As dangling bond (backed by two Ga) with S in place of the As near the interface of Al2O3 on As-terminated GaAs(001), 0.7 Å inside the GaAs from interface 1, where its top As-terminated (001) surface meets Al2O3 | DFT (r2SCAN) (remark: one site in one model; one charge is only metastable; the carrier is trapped on other atoms nearby; the same calculation in HSE06 missed its lab check) | transition level above valence band of GaAs (+1/0): -0.29 eV